DFT results

r²SCAN+DMFT at 600 K with a fixed double counting, paramagnetic, with an assumed rate for phonons predicts that monoclinic MnCu7 (C2/m, #12) has a resistivity at 600 K by DMFT of 70 μΩ cm and a Seebeck coefficient at 600 K by DMFT of 17 μV/K. strained cells' stresses (r²SCAN+rVV10) gives trigonal SrCd2Sb2 (P-3m1, #164) (temperature: 600, bands: hse06, carriers: holes, doping: 19) a longitudinal modulus, as AMSET was given it of 73 GPa. DFT-r2SCAN predicts that Ta2Mo3 (I4/mmm) has a density of 13.13 g/cm³, an energy above competing phases of -5 meV/atom, a cohesive energy of 6.73 eV/atom and a states at Fermi level of 0.55 per eV per atom. DFT-r2SCAN predicts that tetragonal Co2NiPt(112) (P42/mmc, #131) has a surface energy of 2.01 J/m².